At the transition-state theory on CCSD(T)//PBE0-D3(BJ) level, the gas-phase reaction BiH2(NHtBu) → BiH + tBuNH2 (remark: not checked against measurements; the products need a change of spin) shows a log10(k∞/s⁻¹) at 200 °C of -2.2, a log10(k∞/s⁻¹) at 300 °C of 0.5 and a log10(k∞/s⁻¹) at 400 °C of 2.4.